First-principles data

We ran vdW-DF2 on the (100) surface of Zn5STe4 in Imm2 (slab thickness = 8.4 Å) and found that its ionization potential (IP) is 5.63 eV. When the (100) surface of W4Mo in I4/m (7.0 Å film) is calculated with PBEsol, the density of states within about 0.2 eV of the Fermi energy is 0.914 states/eV per atom. When the (010) surface of CoAsS in Pmn21 (slab thickness = 4.5 Å) is calculated with HSE06 (remark: doubtful), the workfunction is 4.74 eV. We ran SevenNet-l3i5 (machine-learned potential) on a neutral O interstitial in Sr2CaPbTe4 in P2/m (32-atom cell, from the pure elements) and found that its ΔEf is -1.53 eV. We ran r2SCAN on nitrogen replacing selenium (site 5 of 5) in ZrSSe in P3m1 (1 out of 15) (remark: doubtful: it includes the strain energy of another functional's geometry) and found that its substitution energy is 1.12 eV. When the (10-11) surface of CuAl4 in R-3m (slab thickness = 4.9 Å) is calculated with PBEsol (remark: doubtful), the density of states within about 0.2 eV of the Fermi energy is 0.391 states/eV per atom. When a two-dimensional structure of TaMoS2Se2 in Pmc21 (2 layers thick) is calculated with rVV10, the cleavage energy is 0.48 J m⁻². We ran HISS on V3MoRu12 in Imm2 (remark: doubtful: the cells may differ in a second way, such as a distortion that only some of them made, so their differences needn't come from the stated change) and found that its density of states within about 0.4 eV of the Fermi energy is 0.814 states/eV per atom.